Simulation summary

formula  space group  system  theory  remark  energy of formation [eV]
Mg3Au2Zn  P4/mmm  neutral Mg vacancy (next to 4 Au, 6 Mg and 4 Zn), 24-atom cell, from the pure elements  GGA-PBEsol  doubtful  1.20
Fe15Co  Pm-3m, No. 221  neutral interstitial He, Fe-rich limit, 32-atom supercell  r²SCAN  -  4.24
ZrCuGaGe  P4/nmm  neutral Ge vacancy, 32-atom cell, from the pure elements  DFT-LDA  doubtful: it includes the strain energy of another functional's geometry  2.97
RbLiCdS2  C2/m, No. 12  neutral S vacancy (5-fold site), 30 atoms per supercell, pure elements as reference  HSE  doubtful: it includes the strain energy of another functional's geometry  3.11
Mg2Sc3Pd3  P63/mcm, No. 193  neutral Pd-on-Sc antisite defect, 32 atoms per supercell, pure elements as reference  HSE  doubtful: it includes the strain energy of another functional's geometry  0.11
ErAgW2O8  C2/m  neutral O vacancy (site 1 of 5), 24-atom cell, from the pure elements  GGA-PBEsol  -  3.95
Ta3TiVC5  I4mm, No. 107  neutral C vacancy (next to 5 Ta and 1 Ti), 50 atoms per supercell, pure elements as reference  r²SCAN  -  0.69
Na2SO3  P-3  neutral O interstitial, 36-atom cell, from the pure elements  r²SCAN  -  -2.56
MgLa9Sn2  P4/mmm, No. 123  neutral Mg-on-La antisite defect (site 2 of 4), 24 atoms per supercell, pure elements as reference  r²SCAN  -  0.52
La3ScZn4  P4/mmm, No. 123  neutral Zn vacancy (5-fold site), 32 atoms per supercell, pure elements as reference  r²SCAN  -  1.34
Ba3RuCu2O9  P-3m1, No. 164  neutral interstitial H, 30 atoms per supercell, pure elements as reference  MACE-MPA-0 (machine-learned potential)  -  -1.37
BaScP  P4/nmm  neutral Sc-on-Ba antisite, 24-atom cell, from the pure elements  MACE-MPA-0 (machine-learned potential)  -  1.20
AlPS4  C2/m  neutral S vacancy (1-fold site), 48-atom cell, from the pure elements  BLYP+D3  doubtful: it includes the strain energy of another functional's geometry  2.03
Ga2Al4AsSb5  C2, No. 5  neutral Sb vacancy (site 1 of 5), 36 atoms per supercell, pure elements as reference  mBEEF  doubtful: it includes the strain energy of another functional's geometry  3.74
YScCu  P4/nmm  neutral Cu vacancy, 24-atom cell, from the pure elements  r²SCAN  -  1.25
CrRh2Se4  P-1, No. 2  neutral Rh vacancy, 28 atoms per supercell, pure elements as reference  r²SCAN  -  0.57
YWO4  C2/c, No. 15  neutral O vacancy (3-fold site), 24 atoms per supercell, pure elements as reference  GGA-PBEsol  -  5.30
MoPt2SiGe2  Pmc21, No. 26  neutral interstitial C, 24 atoms per supercell, pure elements as reference  SCAN+rVV10  doubtful: it includes the strain energy of another functional's geometry  2.17
Ca4MgSe5  R-3m, No. 166  neutral Se vacancy (site 3 of 3), 40 atoms per supercell, pure elements as reference  HSE  -  4.65
Ta4WC2N3  Cm, No. 8  neutral Ta vacancy (next to 3 C and 3 N), 30 atoms per supercell, pure elements as reference  HSE  doubtful: it includes the strain energy of another functional's geometry  4.91
Zr4Ti3N7  P-1, No. 2  neutral Zr-on-Ti antisite defect (site 1 of 2), 28 atoms per supercell, pure elements as reference  GGA-PBEsol  -  0.01
SnTeS4  -  neutral Te vacancy in a sheet, 36 atoms per supercell, pure elements as reference  rev-vdW-DF2  doubtful: it includes the strain energy of another functional's geometry  3.54
LaRuIn5  P4/mmm  neutral Ru vacancy, 28-atom cell, from the pure elements  PET-OMat-S (machine-learned potential)  -  0.54
AuGeAs2  I-42d, No. 122  neutral Au vacancy, 32 atoms per supercell, pure elements as reference  r²SCAN  -  1.08
NbWRuCo5  Pmm2  neutral Nb vacancy, 32-atom cell, from the pure elements  r²SCAN+SOC  doubtful: it includes the strain energy of another functional's geometry  4.22
Co2NiCu  I-4m2, No. 119  neutral Co vacancy (site 1 of 2), 32 atoms per supercell, pure elements as reference  r²SCAN  -  1.40
TaOI2  -  neutral Ta vacancy in a sheet, 32-atom cell, from the pure elements  MACE-MPA-0 (machine-learned potential)  -  3.36
VMn2Al5  I4/mmm, No. 139  neutral interstitial H, 32 atoms per supercell, pure elements as reference  MACE-MPA-0 (machine-learned potential)  -  0.40
Sc2ZrAl5  I4/mmm, No. 139  neutral interstitial Zr, 32 atoms per supercell, pure elements as reference  DFT-LDA  doubtful: it includes the strain energy of another functional's geometry  1.69
CaMg2AsSb  P3m1, No. 156  neutral Mg vacancy (4-fold site), 45 atoms per supercell, pure elements as reference  r²SCAN  doubtful  2.74
ZrNb2Fe9  R-3m  neutral Fe-on-Nb antisite, 36-atom cell, from the pure elements  r²SCAN  doubtful: it includes the strain energy of another functional's geometry  -0.24
SrCu4As2  P42/mnm  neutral As interstitial, 28-atom cell, from the pure elements  AM05  doubtful: it includes the strain energy of another functional's geometry  1.89